First-principles data

Task: estimate the r²SCAN result for the Ta-Nb-Ga compound TaNb4Ga3 [I4/mcm, #140].
Answer: DOS at the Fermi level 0.57 per eV per atom

Q: What does r²SCAN give for the Co-Ni-Rh-Ir compound Co4NiRhIr2 [P4/mmm, #123]?
A: The DOS at the Fermi level is 0.78 per eV per atom.